DFT results

Formula  Space group  System  Method  Remark  ΔE_sub [eV]
TaSbO5  Pm, no. 6  fluorine substitutional on oxygen (next to 2 Sb), 1/20 substitution  SevenNet-l3i5+D3(BJ) (machine-learned potential)  doubtful  -1.09
AgAlS2  P3m1  Cd substituting for Al, 1 in 9  DFT-PBEsol  -  2.55
SnMg2GeO6  R3, no. 146  indium substitutional on tin, 1/4 substitution  LAK  doubtful: it includes the strain energy of another functional's geometry  2.27
Zr3HfO8  I-42m, no. 121  tantalum substitutional on zirconium (site 1 of 2), 1/12 substitution  DFT (r2SCAN)  -  3.42